DFT results

1. monoclinic GaFeMn₂C in No. 12: DFT-r2SCAN D_calc 6.75 g/cm3, decomposition energy (negative if stable) 35 meV/atom, E_coh 4.42 eV/atom, electronic density of states at the Fermi level N(EF) 0.32 per eV per atom
2. orthorhombic Mn₃Cs₂S₄ in No. 21: DFT-r2SCAN largest atom-resolved magnetic moment 4.11 μB, magnetisation μ0M 0.25 T, energy change from FM to the most stable non-FM ordering -346 meV per magnetic atom
3. orthorhombic CoV₃B₂ in No. 38: DFT-r2SCAN net spin moment 0.4 μB per atom
4. tetragonal AlSr₂BaO₄F in No. 140: DFT-r2SCAN atomic volume 15 A^3/atom